Calculated properties

RbPuGeTe3 (P21/m)
functional: r²SCAN+rVV10
magnetic moment: 0.83 μB per atom

In3GaSn2 (Cmmm)
functional: r²SCAN
number of electrons in occupied 5s states per In atom: 1.3
centre of gravity of the occupied In 5s states with respect to the Fermi energy: -4.78 eV
number of electrons in occupied 5p states per In atom: 1.7
centre of gravity of the occupied In 5p states with respect to the Fermi energy: -3.66 eV
number of electrons in occupied 4s states per Ga atom: 1.3
centre of gravity of the occupied Ga 4s states with respect to the Fermi energy: -5.58 eV